With LDA, we obtain for a stack of 6 WS₂ monolayers in AbA BcB CaC BcB AbA BcB order (sites labeled bottom to top, uppercase for anions and lowercase for cations) (remark: not checked against measurements; the LDA lacks long-range dispersion) an interlayer binding energy (per interface) of 12.09 meV/Å².
With rev-vdW-DF2, we obtain for a 6-layer stack of BN in Ab Bc Ab Bc Ca Bc stacking (sites labeled bottom to top, uppercase for anions and lowercase for cations) (remark: not checked against measurements; this method probably binds layers somewhat too strongly) an interlayer binding energy (per interface) of 21.42 meV/Å².